Calculated properties

Calculations on oxygen at an interstitial site (O_{i}) in beta-Si3N4 (most stable geometry for each charge state) with DD-r2SCAN (remark: a doubtful state; not checked against measurements) yield a transition level above valence band (0/-2) of 2.96 eV, a pressure coefficient of the transition level's height above the valence band (0/-2) of 4 meV/GPa and a pressure coefficient of the transition level's depth below the conduction band (0/-2) of 10 meV/GPa.
With dielectric-dependent range-separated hybrid r2SCAN, we obtain for K_ad on free-standing ML 2H-WSe2 (remark: a shallow level, mostly set by the cell's size; depends on the cell's size; such values missed their lab check) a transition level above valence band (+1/0) of 1.89 eV, a transition level below conduction band (+1/0) of 0.69 eV and a transition level relative to the vacuum level (+1/0) of -3.88 eV.
With HSE06, we obtain for substitutional iron on the carbon site (FeC) in zinc-blende SiC (remark: less sure for a partly filled d or f shell; this method missed its lab check) a transition level above valence band (+3/+2) of 0.43 eV, a transition level below conduction band (+3/+2) of 1.79 eV, a transition level above valence band (+2/+1) of 1.16 eV, a transition level below conduction band (+2/+1) of 1.07 eV, a transition level above valence band (+1/0) of 1.91 eV and a transition level below conduction band (+1/0) of 0.32 eV.
Calculations on an oxygen vacancy defect (VO) in monoclinic HfO2 (No. 14) (at the O site with 3 Hf neighbors (average distance 2.08 Å), spin moment 0 μB in the +2 charge state and 1 μB in the +1 charge state) with DD-r2SCAN yield a transition level above valence band (+2/+1) of 4.06 eV and a transition level below conduction band (+2/+1) of 2.52 eV.